We ran HSE06 on r2SCAN geometries on sulfur-doped AlP (F-43m) with a dopant concentration of 7.6×10²⁰ atoms/cm³ (3.12% of the phosphorus replaced) (periodically doped with neutral impurities, r2SCAN cell parameters from before doping, excluding SOC) (remark: this method missed its lab check) and found that its calculated band gap change of the undoped host at the same electron concentration in a jellium background is -0.039 eV, its electron effective mass from the plasma frequency (undoped host in jellium, same n) is 0.403 m_e and its unscreened plasma energy ħω_p of the undoped host at the same electron density in jellium is 1.61 eV. When a C atom (in C8H22N2Si; bonded to 3 C and N; C-C 1.52 to 1.53 Å, C-N 1.54 Å) of reacted SiH2(NHtBu)2 (turned into C8H23N2Si (with H from the slab, on Ru)) on H_fcc/Ru(0001) at θ_H = 1 (adsorbate coverage of 0.63 per nm²) is calculated with RPBE ΔSCF on r2SCAN+rVV10 geometries (remark: not checked against measurements; other products may be lower; the hole is probably overscreened in this small cell; a charge-transfer final state, so the main line may lie higher), the core-level C 1s binding-energy shift (relative to C bonded to N and 3 C in gaseous SiH2(NHtBu)2, after adding the adsorbate-free surface's work function) is 0.74 eV.